In3Ga2P4Sb (space group P1), neutral Ga-on-Sb antisite, 40-atom cell, from the pure elements; PET-MAD-S 1.6 (machine-learned potential); formation energy: 1.41 eV
Zr10NiSnSb4 (space group C2), neutral Sn-on-Zr antisite (6-fold site), 32-atom cell, from the pure elements; DFT-PBEsol; formation energy: 1.43 eV
Ga5AlNP5 (space group Pm), neutral P vacancy (site 5 of 5), 24-atom cell, from the pure elements; PBEsol+D3 (remark: doubtful: it includes the strain energy of another functional's geometry); formation energy: 3.09 eV
hexagonal Pd₆Sn₂Te (space group P6̄2m, no. 189), neutral missing Sn atom (v_{Sn}), 27-atom simulation cell, with respect to the elemental phases; DFT-HSE06 (remark: doubtful: it includes the strain energy of another functional's geometry); formation energy: 2.21 eV
monoclinic NbV₂Ga₂ (space group C2/m, no. 12), neutral missing Ga atom (Va_{Ga}), 30-atom simulation cell, with respect to the elemental phases; DFT-PBEsol; formation energy: 3.13 eV
tetragonal PdCuZn₂ (space group P4/mmm, no. 123), neutral Cu-on-Zn antisite defect (Cu_{Zn}), 32-atom simulation cell, with respect to the elemental phases; rev-vdW-DF2 (remark: doubtful: it includes the strain energy of another functional's geometry); formation energy: 0.23 eV
La2Ir4CuGa3 (space group P-4m2), neutral Ir vacancy (site 2 of 3), 30-atom cell, from the pure elements; N12 (remark: doubtful: it includes the strain energy of another functional's geometry); formation energy: 1.68 eV
tetragonal PdCu₂ (space group I4/mmm, no. 139), neutral Cu-on-Pd antisite defect (Cu_{Pd}), 27-atom simulation cell, Pd-rich chemical potentials; DFT-HSE06 (remark: doubtful: it includes the strain energy of another functional's geometry); formation energy: 0.79 eV
monoclinic Mg₂Pb₃S₅ (space group C2/m, no. 12), neutral S-on-Pb antisite defect (S_{Pb}) (site 2 of 2), 40-atom simulation cell, with respect to the elemental phases; PBEsol+D3(BJ) (remark: doubtful: it includes the strain energy of another functional's geometry); formation energy: 2.28 eV
trigonal ordered Rb₀.₅K₀.₅SnBi (space group P3m1, no. 156), neutral Bi interstitial (Biᵢ), 24-atom simulation cell, with respect to the elemental phases; DFT-HSE06 (remark: doubtful: it includes the strain energy of another functional's geometry); formation energy: 1.45 eV
tetragonal La₂RuAgC (space group P4/mmm, no. 123), neutral La-on-Ru antisite defect (La_{Ru}), 30-atom simulation cell, with respect to the elemental phases; MACE-MPA-0 (machine-learned potential); formation energy: 3.09 eV
AgBiW2O8 (space group I-4), neutral O interstitial, 24-atom cell, from the pure elements; DFT-PBEsol; formation energy: 1.87 eV
rhombohedral CdZn₃SnO₆ (space group R3m, no. 160), neutral missing O atom (v_{O}) (next to 4 Zn), 33-atom simulation cell, with respect to the elemental phases; vdW-DF-cx (remark: doubtful: it includes the strain energy of another functional's geometry); formation energy: 2.63 eV
LaIrAs2 (space group R-3m), neutral As-on-Ir antisite, 32-atom cell, from the pure elements; r²SCAN+SOC (remark: doubtful: it includes the strain energy of another functional's geometry); formation energy: 2.82 eV
monoclinic ordered PdTe₁.₅Se₀.₅ (space group P2₁, no. 4), neutral missing Pd atom (v_{Pd}) (next to 2 Se and 4 Te), 24-atom simulation cell, with respect to the elemental phases; rVV10 (remark: doubtful); formation energy: 0.91 eV
monoclinic V₆C₅ (space group C2/m, no. 12), neutral missing C atom (Va_{C}) (site 2 of 3), 33-atom simulation cell, V-rich chemical potentials; r²SCAN+rVV10; formation energy: 0.18 eV
monoclinic Cu₂ZnSiSe₃Te (space group Cm, no. 8), neutral missing Se atom (v_{Se}) (site 1 of 2), 32-atom simulation cell, with respect to the elemental phases; DFT-PBEsol; formation energy: 2.69 eV
orthorhombic Fr₄AuBr₃ (space group Cmmm, no. 65), neutral missing Br atom (v_{Br}) (site 2 of 2), 32-atom simulation cell, with respect to the elemental phases; SCAN+rVV10 (remark: doubtful: it includes the strain energy of another functional's geometry); formation energy: 4.27 eV
Ca2Cu2AsSb (space group P-6m2), neutral Cu vacancy (next to 3 As), 24-atom cell, from the pure elements; DFT-r2SCAN; formation energy: -0.06 eV
D03 Mg₃Y, neutral missing Y atom (v_{Y}), 32-atom simulation cell, Y-rich chemical potentials; TPSS (remark: doubtful: it includes the strain energy of another functional's geometry); formation energy: 0.69 eV
cubic V₃Ru (space group Fm3̄m, no. 225), neutral missing vanadium atom (Va_{V}) (next to 8 V), 32-atom simulation cell, Ru-rich chemical potentials; DFT-HSE06 (remark: doubtful: it includes the strain energy of another functional's geometry); formation energy: 2.00 eV
filled skutterudite ThFe₄P₁₂, neutral missing Fe atom (v_{Fe}), 34-atom simulation cell, with respect to the elemental phases; DFT-r2SCAN; formation energy: 4.91 eV
trigonal MoSeTe (space group P3̄m1, no. 164), neutral missing Te atom (v_{Te}) (site 2 of 2), 36-atom simulation cell, with respect to the elemental phases; r²SCAN+rVV10; formation energy: 2.40 eV
Fe3Co2 (space group I4/mmm), neutral Fe vacancy (next to 4 Co and 4 Fe), 25-atom cell, Fe-rich; DFT-r2SCAN; formation energy: 2.54 eV